Computed values

monoclinic WSe₃O₁₂ (C2, monoclinic)
functional: GGA-PBEsol
alloy formation enthalpy from the P6322 parent compounds SeO₃ and WO₃: -9.195 meV per atom